DFT results

When H_i in a-In-Ga-O (In:Ga = 3:1) (180-atom supercell, sample 6, EF at the CBM, referenced to ½H2) is calculated with HISS (remark: a learned potential made the glass; not checked against measurements; includes a lasting rearrangement of the glass), the formation energy at the most stable site (charge -1, as a hydroxyl beside two trapped electrons) is 0.01 eV.
We ran B2GP-PLYP-D3(BJ)//ωB97X-D3(BJ) on the gas-phase dissociative electron attachment e⁻ + CoMe(CO)3 → Co(CO)3⁻ + CH3 (remark: not checked against measurements; the double hybrid and the other functionals disagree; a ground state's spin is unsure) and found that its thermochemical threshold energy at 0 K is -2.09 eV.